Computed values

Compound; Space group; Functional; Binding energy of the lowest direct exciton [eV]; Energy of the lowest bright exciton [eV]; Refractive index at 589 nm with excitons
NaCdPS4; I-4; HSE06+BSE; 1.180; 3.633; 2.292